{"compound": "gadolinium manganese gallium sulfide Gd₃MnGaS₇", "space_group": "P6₃", "system": "gadolinium-155 Mössbauer spectra", "method": "DFT-r2SCAN", "δ(Gd) relative to the SmPd₃ source [mm/s]": 0.58, "Gd quadrupole coupling constant [mm/s]": -4.80, "electric field gradient (EFG) Vzz at gadolinium nuclei [×10²¹ V/m²]": -10.9, "asymmetry parameter of the electric field gradient at Gd": 0.35}
{"compound": "potassium gadolinium chloride K₂GdCl₅", "space_group": "Pnma", "system": "gadolinium-155 Mössbauer spectra", "method": "r2SCAN+rVV10", "δ(Gd) relative to the SmPd₃ source [mm/s]": 0.57, "Gd quadrupole coupling constant [mm/s]": -3.36, "electric field gradient (EFG) Vzz at gadolinium nuclei [×10²¹ V/m²]": -7.64, "asymmetry parameter of the electric field gradient at Gd": 0.49}